Simulation summary

With PBEsol, we obtain for a slab cut parallel to the (0001) plane of Ru₄Co (~11 Å thick ({111} of the parent cubic lattice), outermost Ru replaced by Ir) a computed band gap of 0.00 eV.
With AM05, we obtain for Ni replacing Pt (Ni_{Pt}) (11-fold site) in diplatinum silicide (Pt₂Si) (#157) (1 in every 18 substituted) (remark: doubtful: it includes the strain energy of another functional's geometry) a substitution energy of 0.21 eV.